With DD-r2SCANH with spin-orbit coupling, we obtain for TiOBr2 (space group C2/m) a lowest direct band-to-band transition energy minus band gap in DD-r2SCANH of 0.00 eV.
Calculations on WCs3O4F (space group I4/mcm) with DD-r2SCANH with spin-orbit coupling yield a lowest direct band-to-band transition energy minus band gap in DD-r2SCANH of 0.00 eV.
Calculations on ZnLi2SiO4 (space group Pc) with DD-r2SCANH with spin-orbit coupling yield a lowest direct band-to-band transition energy minus band gap in DD-r2SCANH of 0.15 eV.
Calculations on PaAu3Mg2O6 (space group C2/m) with DD-r2SCANH with spin-orbit coupling yield a lowest direct band-to-band transition energy minus band gap in DD-r2SCANH of 0.00 eV.
With DD-r2SCANH with spin-orbit coupling, we obtain for TaLuO4 (space group I41/a) a lowest direct band-to-band transition energy minus band gap in DD-r2SCANH of 0.13 eV.
Calculations on Bi2Cs3Cl9 (space group R3m) with DD-r2SCANH with spin-orbit coupling yield a lowest direct band-to-band transition energy minus band gap in DD-r2SCANH of 0.36 eV.
Calculations on AlOBr (space group Pmmn) with DD-r2SCANH with spin-orbit coupling yield a lowest direct band-to-band transition energy minus band gap in DD-r2SCANH of 0.22 eV.
With DD-r2SCANH with spin-orbit coupling, we obtain for BaZnO2 (space group P3121) a lowest direct band-to-band transition energy minus band gap in DD-r2SCANH of 0.02 eV.